Simulation summary

SevenNet-0 (machine-learned potential) gives a nanosheet of CdGeBrCl5 (remark: doubtful: the cell and its end members may not have kept one structure) an alloy formation energy referenced to the corresponding CdGeBr6 and CdGeCl6 sheets of 2.287 meV/atom. SevenNet-0 (machine-learned potential) gives a nanosheet of CdGeBr4Cl2 (remark: doubtful: the cell and its end members may not have kept one structure) an alloy formation energy referenced to the corresponding CdGeBr6 and CdGeCl6 sheets of 3.628 meV/atom.